## interstitial oxygen in amorphous InGaZnO4, site hosting a peroxide anion at net defect charge 0, cation–O distances 1.91 Å (Ga) and 2.13 Å (In) for one atom, 2.19 and 2.33 Å (both In) for the other, electron chemical potential at the CBM, ½O2 reference state
r²SCAN results
remark: a learned potential made the glass; not checked against measurements, and a related check on crystals missed; one site in one model; includes a lasting rearrangement of the glass
formation energy (charge -2): -0.86 eV

## a-SiO2 (4.1 OH/nm²), C atom (in C4H10Al; bonded to 3 H and C; one of 2 alike) of reacted AlEt3 (split into C4H10Al (on O) and C2H5 (on Si)), coverage 0.69 × 10¹⁴ cm⁻²
r2SCAN+rVV10 results
remark: one small patch, and a learned potential made the glass; the surface is metastable, as it has a lower form; other products may be lower
bond length C-H: 1.09 Å
bond length C-C: 1.53 Å
height above the adsorbate-free surface's top heavy atom: 0.3 Å

## antipolar orthorhombic (Pbca) Hf0.5Zr0.5O2 with Co on 9.38% of the cation sites and compensating vacancies on 4.69% of the O sites, stress-free, one quasi-random Zr15Hf14Co3O61 cell
r2SCAN+rVV10 results
mean Bader charge of Co: 1.38 e
mean Bader charge of Hf: 2.72 e
mean Bader charge of Zr: 2.68 e
mean Bader charge of O: -1.35 e

## wurtzite OZn, Li_i–N_O pair, charge 0, atom: N with 1 Li at 1.93 Å and 4 Zn at 1.94 to 1.96 Å, part of the defect
r²SCAN results
Bader charge of N (ground state): -1.55 e

## gaseous GeHFCl⁺, singlet, cation of: chlorofluorogermyl radical
ωB97X-D3(BJ) results
Ge-H distance: 1.513 Å
Ge-F distance: 1.672 Å
Ge-Cl distance: 2.025 Å
Cl-Ge-F angle: 115 degrees
Cl-Ge-H angle: 128 degrees
F-Ge-H angle: 117 degrees

## ZrCl4(ads) on surface-fluorinated α-phase Al2O3(0001) with 15.3 bridging F per 100 Å², intact molecule, surface coverage 0.73 nm^-2
r2SCAN+rVV10 results
deformation energy of the surface: 0.00 eV
deformation energy of the adsorbate: 0.00 eV
interaction energy of the deformed adsorbate and surface: -0.36 eV
nonlocal dispersion term of the adsorption energy: -0.29 eV
zero-point energy change on adsorption: 0.01 eV
highest harmonic wavenumber of the adsorbate: 425 cm-1

## clean C54-TiSi2(001) surface, tetrakis(dimethylamido)hafnium adsorbed on a full inhibitor layer of trimethoxy(propyl)silane (bound by Si(nPr)(OMe)3 → SiC5H13O2* + CH3O*; 1.3 per nm²), 1.57 nm² surface unit cell, gas-phase pressure of 10 Pa
transition-state theory on r2SCAN+rVV10 results
remark: not checked against measurements; the slab has a lower form; with estimated vibrations
log10 of the equilibrium fractional coverage by the intact molecule, ignoring reactions (250 °C): -8.5

## CH2CHCH(ads) → CHCHCH(ads) + H(ads) on Si-terminated IrSi(011) (axes b < a < c)
rev-vdW-DF2 results
remark: not checked against measurements
reaction energy (each species adsorbed separately): 0.18 eV